Calculated properties

| Crystal | System | Functional | Remark | Transition level below conduction band (+1/-1) [eV] | Transition level above valence band (+1/-1) [eV] |
|---|---|---|---|---|---|
| nitrogen-on-oxygen substitutional defect in InGaZnO4 (amorphous, low density, 4.75 g/cm³) | at an O site originally bonded to Ga at 1.80 Å, Zn at 1.91 Å, Zn at 2.10 Å | HISS | a learned potential made the glass; not checked against measurements, and a related check on crystals missed; one site in one model | 1.30 | 2.29 |